We ran r²SCAN on a (110)-oriented surface of Mg$_2$SSe in I$\bar{4}$2d (8.2 Å thick) and found that its calculated band gap is 3.56 eV.
When the point defect Nb$_\text{Al}$ (site 3 of 5) in Al$_3$Ti in I4/mmm (Nb doping level: 8.33%) is calculated with GGA-PBEsol, the electronic density of states near the Fermi level (within about 0.4 eV) is 0.436 states/eV per atom.
We ran GGA-PBEsol on a neutral As interstitial in In4PAsSb2 in I-42m (32-atom cell, from the pure elements) (remark: doubtful: it includes the strain energy of another functional's geometry) and found that its energy of formation is 1.96 eV.
We ran PET-OMat-S (machine-learned potential) on the point defect As$_\text{Te}$ (site 2 of 2) in Te$_2$Zr in P6$_3$mc (sublattice concentration 1/16) (remark: doubtful: it includes the strain energy of another functional's geometry) and found that its substitution energy is 0.92 eV.